{"formula": "clean (110)-oriented RuAl surface", "case": "surface Ru atom (bonded to 6 Al and 4 Ru, and to Ga of the adsorbate; level with the adsorbate-free surface's top heavy atom) beside reacted GaCl3 (split into ClGa (on Ru) and 2 × Cl (on Al and Ru)), surface coverage 1.00 nm⁻²", "xc": "r2SCAN+rVV10", "remark": "other products may be lower", "minimum bond distance r_min(Ru–Al) [Å]": 2.53, "maximum bond distance r_max(Ru–Al) [Å]": 2.61, "shortest Ru–Ru bond [Å]": 2.86, "length of the longest ruthenium–ruthenium bond [Å]": 3.13, "d(Ru–Ga_ads) [Å]": 2.38}